We ran r2SCAN+rVV10 on La,Si-codoped polar orthorhombic (Pca2_1) ZrO2 with La on 6.25% and Si on 3.12% of the cation sites and compensating vacancies on 1.56% of the O sites (cell and ions relaxed to zero stress, single Zr29La2SiO63 SQS cell) and found that its ECN(La) is 7.0, its mean bond length of lanthanum atoms is 2.396 Å, its ECN(Zr) is 6.4, its mean bond length of zirconium atoms is 2.139 Å, its ECN(Si) is 4.0 and its mean bond length of silicon atoms is 1.678 Å.

We ran r2SCAN+rVV10 on polar orthorhombic (Pca21) ZrO2 with La on 6.25% of the cation sites and Mo on 3.12% of the cation sites (stress-free, one quasi-random Zr29La2MoO64 cell) and found that its ECN(La) is 6.8, its mean bond length of lanthanum atoms is 2.378 Å, its ECN(Zr) is 6.6, its mean bond length of zirconium atoms is 2.146 Å, its ECN(Mo) is 5.4 and its mean bond length of molybdenum atoms is 1.929 Å.

When tetragonal (P42/nmc) ZrO2 with La on 12.5% of the cation sites, Ge on 6.25% of the cation sites and compensating vacancies on 3.12% of the O sites (stress-free, one quasi-random Zr26La4Ge2O62 cell) is calculated with r2SCAN+rVV10 (remark: the tetragonal cell is distorted, and is tetragonal only on average), the ECN(La) is 7.6, the mean bond length of lanthanum atoms is 2.436 Å, the ECN(Zr) is 6.6, the mean bond length of zirconium atoms is 2.151 Å, the ECN(Ge) is 4.0 and the mean bond length of germanium atoms is 1.786 Å.

When rutile TiO2 with 2 La for Ti and 1 O vacancy in 8 formula units (lowest arrangement found, (001) film at +2% biaxial strain, space group P1) is calculated with r2SCAN+rVV10 (remark: not checked against measurements; the rutile cell is partly reconstructed), the effective co-ordination number of lanthanum is 5.6, the largest lanthanum shift from the ideal position is 0.82 Å and the largest oxygen shift from the ideal position is 0.70 Å.

We ran r2SCAN+rVV10 on (La, Al) co-substituted perovskite SrTiO3 (1 La on Sr sites and 1 Al on Ti sites per 4 formula units) ((001) film, biaxial strain ε = -2%, minimum-energy configuration among those sampled, P2) (remark: not checked against measurements; for one orientation of the dopants) and found that its effective co-ordination number of lanthanum is 10.8, its largest lanthanum shift from the ideal position is 0.09 Å, its avg. bond distance for Ti is 1.939 Å, its minimum first-shell bond length R_min of Ti is 1.917 Å, its effective co-ordination number of titanium is 6 and its largest titanium shift from the ideal position is 0.04 Å.

We ran r2SCAN+rVV10 on La-doped monoclinic ZrO2 (P21/c) with La on 6.25% of cation sites and charge-compensating vacancies on 1.56% of O sites (in-plane lattice fixed to the polar phase's (001) plane at -2% biaxial strain, most stable orientation of this phase, one Zr30La2O63 special quasirandom structure) and found that its ECN(La) is 6.0, its mean bond length of lanthanum atoms is 2.350 Å, its ECN(Zr) is 6.5, its mean bond length of zirconium atoms is 2.125 Å, its ECN(O) is 3.3 and its mean bond length of oxygen atoms is 2.129 Å.

When antipolar o-Hf0.5Zr0.5O2 (Pbca) with 6.25% La cation substitution compensated by 1.56% vacancies on the O sublattice (in-plane lattice fixed to the polar phase's (001) plane at +2% biaxial strain, most stable orientation of this phase, one Hf15Zr15La2O63 special quasirandom structure) is calculated with r2SCAN+rVV10, the ECN(La) is 6.5, the mean bond length of lanthanum atoms is 2.402 Å, the ECN(Hf) is 6.7, the mean bond length of hafnium atoms is 2.146 Å, the ECN(Zr) is 6.6 and the mean bond length of zirconium atoms is 2.158 Å.

When monoclinic ZrO2 (P21/c) alloyed with La and Ta at 6.25% and 6.25% of the metal sites, respectively (cell and ions relaxed to zero stress, single Zr28La2Ta2O64 SQS cell) is calculated with r2SCAN+rVV10, the ECN(La) is 6.7, the mean bond length of lanthanum atoms is 2.357 Å, the ECN(Zr) is 6.7, the mean bond length of zirconium atoms is 2.145 Å, the ECN(Ta) is 6.5 and the mean bond length of tantalum atoms is 2.046 Å.